Calculated properties

crystal & case & functional & remark & band position (harmonic approximation) [cm⁻¹] \\
\hline
α-cristobalite SiO2(101) with 4.9 single silanols per nm² & band of the O-C stretch of CH2 bonded to C and O (mixed with the rock of CH3 bonded to C; the 2nd highest in wavenumber of 3 such; one mode per cell) at the reacting site after the step O-H* + Hf(OEt)4 → O-Hf(OEt)3* + EtOH, 1.6 nm² cell & DFT (PBEsol) & such values missed their lab check in r2SCAN+rVV10; the product may have lower forms & 1112 \\